First-principles data

## hydroxylated monoclinic HfO2(-111), with 2.3 terminal OH and 2.3 bridging OH per nm², surface Hf atom (bonded to 6 O, and to C and Zn of the adsorbate; 1.6 Å below the adsorbate-free surface's top heavy atom) beside intact adsorbed ZnMe2, coverage 0.76 per nm²
r2SCAN ΔSCF on r2SCAN+rVV10 geometries results
remark: its lab check passed, but had no case like this; its calibration, in a metal, may not carry over; less sure for a transition metal in a compound
core-level Hf 4f7/2 binding energy (from the vacuum level of the adsorbate-free surface, calibrated to one measured line): 21.51 eV

## β-Si₃N₄(0001) with 6.0 F and 6.0 NH per nm², Hf atom (bonded to 4 Br, and to F of the surface) of intact adsorbed HfBr4, surface concentration Γ = 0.67 nm⁻²
r2SCAN ΔSCF on r2SCAN+rVV10 geometries results
remark: its lab check passed, but had no case like this; its calibration, in a metal, may not carry over; less sure for a transition metal in a compound
core-level Hf 4f7/2 binding energy (from the vacuum level of the adsorbate-free surface, calibrated to one measured line): 22.87 eV

## hydroxylated w-ZnO(0001) with a bridging OH coverage of 5.6 nm⁻², Hf atom (bonded to 4 N, and to 2 O of the surface) of intact adsorbed Hf(NMe2)4, surface concentration Γ = 0.92 nm⁻²
r2SCAN ΔSCF on r2SCAN+rVV10 geometries results
remark: its lab check passed, but had no case like this; the slab has an unscreened polarization field; the slab's own field lowers the top's lines by roughly 0.2 eV against the substrate's; its calibration, in a metal, may not carry over; a bond of the surface opens; less sure for a transition metal in a compound
core-level Hf 4f7/2 binding energy (from the vacuum level of the adsorbate-free surface, calibrated to one measured line): 18.55 eV

## (111)-oriented CoSi₂ with a bare surface ending in the atomic planes Si, Co, Si, Hf atom (in HfI3; bonded to 3 I, and to 4 Si and 3 Co of the surface) of reacted HfI4 (split into HfI3 (on Co and Si) and I (on Co and Si)), surface concentration Γ = 0.91 nm⁻²
RPBE ΔSCF on r2SCAN+rVV10 geometries results
remark: its lab check passed, but had no case like this; its calibration, in a metal, may not carry over; other products may be lower; less sure for a transition metal in a compound
core-level Hf 4f7/2 binding energy (from the Fermi level, calibrated to one measured line): 15.32 eV

## amorphous SiO2 with 4.1 F per nm², Hf atom (bonded to 4 O, and to O of the surface) of intact adsorbed Hf(OMe)4, coverage 0.69 per nm²
r2SCAN ΔSCF on r2SCAN+rVV10 geometries results
remark: its lab check passed, but had no case like this; one small patch, and a learned potential made the glass; the surface is metastable, as it has a lower form; its calibration, in a metal, may not carry over; at best metastable, as a reacted form is lower; less sure for a transition metal in a compound
core-level Hf 4f7/2 binding energy (from the vacuum level of the adsorbate-free surface, calibrated to one measured line): 22.53 eV